formula  symmetry  method  magnetic moment per atom [μ_B/atom]
Ti4PdIn5  P4/mmm  r2SCAN meta-GGA  0.00
MgFeB4  Pbam  r2SCAN meta-GGA  0.00
Cs3CaV2O8  C2/m  r2SCAN meta-GGA  0.07
EuIr2B2  Fddd  r2SCAN meta-GGA  1.37
KGdCl4  P-1  r²SCAN+rVV10  0.00
Pu2Hf2O5S2  I4/mmm  r2SCAN meta-GGA  0.91
Cs2UI4Br2  P-1  r²SCAN+U  0.22
TaCoAl  Cmcm  r2SCAN meta-GGA  0.00
Na5LiNi2(CO3)2(PO4)2  Pm  r²SCAN+U  0.00
Nb4MnRh5  P4/mmm  r2SCAN meta-GGA  0.00
Co6Pt12Cu  R-3  r2SCAN meta-GGA  0.87
Zr3Co2Si4  C2/m  r2SCAN meta-GGA  0.00